{"formula": "Ba2RuGe3", "sg": "P-62m", "xc": "r2SCAN+rVV10", "ρ [g cm⁻³]": 6.30, "energy relative to the most stable decomposition products [meV per atom]": 131, "crystal binding energy relative to isolated atoms [eV per atom]": 4.38, "DOS(E_F) [per eV per atom]": 0.53}
{"formula": "CsRbSiTe₃", "sg": "C2/m", "xc": "r2SCAN+rVV10", "ρ [g cm⁻³]": 4.15, "energy relative to the most stable decomposition products [meV per atom]": 12}
{"formula": "CaMgInSiAs", "sg": "P3m1", "xc": "DFT-r2SCAN", "ρ [g cm⁻³]": 3.93, "energy relative to the most stable decomposition products [meV per atom]": 81, "crystal binding energy relative to isolated atoms [eV per atom]": 3.41}
{"formula": "Tb₃BiO₆", "sg": "Ia3̄", "xc": "DFT-HSE06", "ρ [g cm⁻³]": 8.31, "energy relative to the most stable decomposition products [meV per atom]": 41}
{"formula": "tin diselenide", "sg": "P4₂/nmc", "measured": "SnSe2 (P-3m1): cohesive energy 3.03 eV per atom (heats of formation); SnSe2 (trigonal, P-3m1): density 6.01 g/cm³", "xc": "r2SCAN+rVV10", "ρ [g cm⁻³]": 5.22, "energy relative to the most stable decomposition products [meV per atom]": 67, "crystal binding energy relative to isolated atoms [eV per atom]": 3.33}
{"formula": "Ca₃CdO₄", "sg": "I4/mmm", "xc": "r2SCAN+rVV10", "ρ [g cm⁻³]": 4.59, "energy relative to the most stable decomposition products [meV per atom]": 0, "crystal binding energy relative to isolated atoms [eV per atom]": 5.22}
{"formula": "HgCd₂F₆", "sg": "P6̄", "xc": "r2SCAN+rVV10", "ρ [g cm⁻³]": 8.34, "energy relative to the most stable decomposition products [meV per atom]": 11, "crystal binding energy relative to isolated atoms [eV per atom]": 3.20}
{"formula": "MoRuSi", "sg": "Pnma", "xc": "DFT-r2SCAN", "ρ [g cm⁻³]": 8.94, "energy relative to the most stable decomposition products [meV per atom]": 52, "crystal binding energy relative to isolated atoms [eV per atom]": 5.93, "DOS(E_F) [per eV per atom]": 0.50}
{"formula": "copper metaphosphate", "sg": "C2/c", "xc": "DFT-r2SCAN", "ρ [g cm⁻³]": 3.34, "energy relative to the most stable decomposition products [meV per atom]": 32, "crystal binding energy relative to isolated atoms [eV per atom]": 5.02}
{"formula": "Ca23ZrW7PoO48", "sg": "P-1", "xc": "DFT-r2SCAN", "ρ [g cm⁻³]": 5.24, "energy relative to the most stable decomposition products [meV per atom]": 30, "crystal binding energy relative to isolated atoms [eV per atom]": 6.10}
{"formula": "Sr₂Pb₅Cu₂S₈", "sg": "Cccm", "xc": "DFT-r2SCAN", "ρ [g cm⁻³]": 6.26, "energy relative to the most stable decomposition products [meV per atom]": 46, "crystal binding energy relative to isolated atoms [eV per atom]": 3.85}
{"formula": "Ni(NO3)2", "sg": "P-1", "xc": "r2SCAN+U+rVV10", "ρ [g cm⁻³]": 3.03, "energy relative to the most stable decomposition products [meV per atom]": 38}
{"formula": "Nb₂S", "sg": "P4/nmm", "xc": "r2SCAN+rVV10", "ρ [g cm⁻³]": 7.03, "energy relative to the most stable decomposition products [meV per atom]": 33, "crystal binding energy relative to isolated atoms [eV per atom]": 6.33, "DOS(E_F) [per eV per atom]": 0.68}
{"formula": "gallium dichloride", "sg": "Pnna", "measured": "density 2.74 g/cm³", "xc": "r2SCAN+rVV10", "ρ [g cm⁻³]": 2.96, "energy relative to the most stable decomposition products [meV per atom]": 30, "crystal binding energy relative to isolated atoms [eV per atom]": 3.11}
{"formula": "HfVP", "sg": "Pnma", "xc": "DFT-r2SCAN", "ρ [g cm⁻³]": 9.71, "energy relative to the most stable decomposition products [meV per atom]": -146, "crystal binding energy relative to isolated atoms [eV per atom]": 5.98, "DOS(E_F) [per eV per atom]": 0.42}
{"formula": "Zr₇CuC₆", "sg": "R3̄", "xc": "DFT-r2SCAN", "ρ [g cm⁻³]": 6.65, "crystal binding energy relative to isolated atoms [eV per atom]": 7.19, "DOS(E_F) [per eV per atom]": 0.24}
{"formula": "Li₃CuO₂", "sg": "P4₂/mcm", "xc": "DFT-r2SCAN", "ρ [g cm⁻³]": 3.50, "energy relative to the most stable decomposition products [meV per atom]": 29, "crystal binding energy relative to isolated atoms [eV per atom]": 4.00}
{"formula": "pyrochlore yttrium pyrogermanate", "xc": "DFT-r2SCAN", "ρ [g cm⁻³]": 5.93, "energy relative to the most stable decomposition products [meV per atom]": -48, "crystal binding energy relative to isolated atoms [eV per atom]": 6.12}
{"formula": "Ta₂FeNiGe₂", "sg": "P2₁/m", "xc": "DFT-r2SCAN", "ρ [g cm⁻³]": 12.08, "energy relative to the most stable decomposition products [meV per atom]": 8, "crystal binding energy relative to isolated atoms [eV per atom]": 5.86, "DOS(E_F) [per eV per atom]": 0.42}
{"formula": "Bi₇Cu₈TcO₈Se₈", "sg": "P4mm", "xc": "DFT-r2SCAN", "ρ [g cm⁻³]": 8.53, "energy relative to the most stable decomposition products [meV per atom]": 62, "crystal binding energy relative to isolated atoms [eV per atom]": 3.68}
{"formula": "Cu₂Ga₂Te₃Se", "sg": "C2", "xc": "r2SCAN+rVV10", "ρ [g cm⁻³]": 5.92, "energy relative to the most stable decomposition products [meV per atom]": 12, "crystal binding energy relative to isolated atoms [eV per atom]": 3.42}
{"formula": "CuMgVO4", "sg": "Imma", "xc": "r2SCAN+U", "ρ [g cm⁻³]": 4.60}
{"formula": "silicon diselenide", "sg": "P2/c", "measured": "SiSe2 (phase not stated): density 3.665 g/cm³, cohesive energy 3.61 eV per atom (heats of formation)", "xc": "r2SCAN+rVV10", "ρ [g cm⁻³]": 3.70, "energy relative to the most stable decomposition products [meV per atom]": 15, "crystal binding energy relative to isolated atoms [eV per atom]": 3.90}
{"formula": "NiPtAl", "sg": "P6̄2m", "xc": "DFT-r2SCAN", "ρ [g cm⁻³]": 11.97, "energy relative to the most stable decomposition products [meV per atom]": 82, "crystal binding energy relative to isolated atoms [eV per atom]": 5.32, "DOS(E_F) [per eV per atom]": 0.53}
{"formula": "RhSn₄", "sg": "Ccce", "case": "no spin", "xc": "DFT-r2SCAN", "ρ [g cm⁻³]": 8.26, "crystal binding energy relative to isolated atoms [eV per atom]": 3.90, "DOS(E_F) [per eV per atom]": 0.395}
{"formula": "lead dioxide", "sg": "P1̄", "measured": "PbO2 (β, P42/mnm): density 9.375 g/cm³ (single crystal)", "xc": "DFT-PBEsol", "ρ [g cm⁻³]": 8.53, "energy relative to the most stable decomposition products [meV per atom]": 63, "DOS(E_F) [per eV per atom]": 0.06}
{"formula": "Ba7Fe8PdAs16O44", "sg": "Pm", "xc": "r2SCAN+U", "ρ [g cm⁻³]": 4.62, "energy relative to the most stable decomposition products [meV per atom]": 26}
{"formula": "molybdenum monosulfide", "sg": "P6₃/m", "xc": "r2SCAN+D4", "ρ [g cm⁻³]": 5.18, "DOS(E_F) [per eV per atom]": 0.445}
{"formula": "TaNiBe", "sg": "Imma", "xc": "DFT-r2SCAN", "ρ [g cm⁻³]": 11.49, "crystal binding energy relative to isolated atoms [eV per atom]": 5.75, "DOS(E_F) [per eV per atom]": 0.749}
{"formula": "Ca3Zr2O7", "sg": "Cmc21", "xc": "DFT-r2SCAN", "ρ [g cm⁻³]": 4.26, "energy relative to the most stable decomposition products [meV per atom]": 24, "crystal binding energy relative to isolated atoms [eV per atom]": 6.64}
{"formula": "KNbN₂", "sg": "P4₁2₁2", "xc": "DFT-r2SCAN", "ρ [g cm⁻³]": 3.57, "energy relative to the most stable decomposition products [meV per atom]": -234, "crystal binding energy relative to isolated atoms [eV per atom]": 5.22}
{"formula": "Ta₆RhGa", "sg": "Pm3̄", "xc": "DFT-r2SCAN", "ρ [g cm⁻³]": 15.31, "energy relative to the most stable decomposition products [meV per atom]": 48, "crystal binding energy relative to isolated atoms [eV per atom]": 7.25, "DOS(E_F) [per eV per atom]": 0.86}